Within AM05, Cu substituting for Pd (8-fold site) in MgY2Pd3Al4 (P-4m2) (1 in 12) is found to have an electronic DOS in a window of about ±0.4 eV centered on the Fermi energy of 0.586 states/eV per atom.